- OH-terminated α-cristobalite SiO2(101) with 4.9 single Si-OH groups per nm², band of the symmetric Hf-O stretch of O bonded to C and Hf (one mode per cell) at the reacting site after the step O-Hf(OMe)3* → O-HfH(OMe)2* + H2C=O (earlier: Hf(OMe)4 monomer binds at O-H and loses OMe as MeOH), slab model with a cell area of 1.6 nm²: r2SCAN+rVV10 (remark: the product may have lower forms; less sure, as it couples to atoms that were held) relative weight of the specified vibration in the band 72 %
- β-Si3N4(0001) (NH2: 6.0 nm⁻², NH: 6.0 nm⁻²), band of the bend of NH bonded to two Si (mixed with the antisymmetric Si-N stretch of NH bonded to two Si; the 2nd highest in wavenumber of 3 such; one mode per cell) at the reacting site after the step N-H* + B2H6 → N-B2H5* + H2, slab model with a cell area of 1.5 nm²: r2SCAN+rVV10 (remark: the product may have lower forms) relative weight of the specified vibration in the band 75 %
- Si(001)-2×1 with adsorbed H on all spectator sites, band of the wag of BH2 bonded to Ge and Si (mixed with the bend of SiH bonded to B and two Si; one mode per cell) at the reacting site after the step BH3(g) → BH2* + H* (at the two atoms of one dimer (bare Si and bare Ge)), slab model with a cell area of 2.4 nm²: r2SCAN+rVV10 (remark: other bonds also changed, which the equation doesn't show; the product may have lower forms) relative weight of the specified vibration in the band 72 %
- bare Ru(0001) surface, band of the antisymmetric deformation of CH3 bonded to C (mixed with the C-O stretch of O bonded to C and Ru; bend of CH bonded to two C and Ru; the 2nd highest in wavenumber of 3 such; one mode per cell) at the reacting site after the step Cu(acac)2 → Cu(acac)* + acac*, slab model with a cell area of 1.0 nm²: r2SCAN+rVV10 (remark: the product may have lower forms) relative weight of the specified vibration in the band 23 %
- bare α-Al2O3(0001), band of the rock of CH3 bonded to Si (the higher in wavenumber of 2 such; 2 modes per cell) at the reacting site after the step SiMe2(NMe2)2 → SiMe2(NMe2)* + NMe2*, 1.4 nm² cell: r2SCAN+rVV10 (remark: other bonds also changed, which the equation doesn't show; the product may have lower forms) relative weight of the specified vibration in the band 76 %
- (-111) facet of monoclinic HfO2 hydroxylated to 2.3 terminal and 2.3 bridging OH sites per nm², band of the O-C stretch of CH3 bonded to O (mixed with the rock of CH3 bonded to O; the higher in wavenumber of 2 such; one mode per cell) at the reacting site after the step O-H* + Hf(OMe)4 → O-Hf(OMe)3* + MeOH, slab model with a cell area of 1.3 nm²: r2SCAN+rVV10 (remark: the product may have lower forms) relative weight of the specified vibration in the band 63 %